Calculated properties

| Compound | Symmetry | Functional | Formation energy per atom [eV per atom] |
|---|---|---|---|
| InPd3As3 | P63/mmc | r2SCAN+rVV10 | -0.20 |
| Ga2Mg3O4 | P-3m1 | r2SCAN meta-GGA | -2.21 |
| KTcO5As | C2/c | r2SCAN meta-GGA | -1.65 |
| Ir5Os2Ru3Re2 | Pm | r2SCAN meta-GGA | -0.15 |
| Mn2Te2Se | P-3m1 | r2SCAN+rVV10 | -0.61 |
| V2Fe4CdO12 | R3m | HSE06 hybrid DFT | -1.90 |
| Sn3AlSb3 | R3m | r2SCAN+rVV10 | 0.03 |
| Nb2NiN4 | C2/c | r2SCAN meta-GGA | -0.67 |